Computed values

crystal; system; functional; remark; result
gaseous HfH3⁻; anion of: hafnium trihydride; ωB97M-V//ωB97X-D3(BJ); a ground state's spin is unsure; ground-state multiplicity 1
gaseous WO2; -; ωB97M-V//ωB97X-D3(BJ); spin-contaminated; ground-state multiplicity 1
gaseous IrO2I⁺; cation of: iododioxoiridium; ωB97M-V//ωB97X-D3(BJ); -; ground-state multiplicity 2
gaseous TaH2; name: tantalum dihydride; ωB97M-V//ωB97X-D3(BJ); a ground state's spin is unsure; ground-state multiplicity 4
gaseous CF2I⁺; cation of: difluoroiodomethyl radical; ωB97M-V//ωB97X-D3(BJ); -; ground-state multiplicity 1
gaseous ReBr4; -; ωB97M-V//PBE0-D3(BJ); a ground state's spin is unsure; spin multiplicity of the ground state 4
gaseous Ag(MeCp); -; ωB97M-V//PBE0-D3(BJ); -; spin multiplicity of the ground state 1
gaseous IrI3⁻; anion of: iridium triiodide; ωB97M-V//ωB97X-D3(BJ); a ground state's spin is unsure; ground-state multiplicity 2
gaseous W(NH3); name: amminetungsten; ωB97M-V//ωB97X-D3(BJ); -; ground-state multiplicity 5
gaseous MnI; name: manganese monoiodide; ωB97M-V//ωB97X-D3(BJ); -; ground-state multiplicity 7
gaseous Ru(allyl)I⁻; anion of: (allyl)iodoruthenium; ωB97M-V//ωB97X-D3(BJ); -; ground-state multiplicity 2
gaseous V(O)H2⁻; anion of: dihydridooxovanadium; ωB97M-V//ωB97X-D3(BJ); -; ground-state multiplicity 3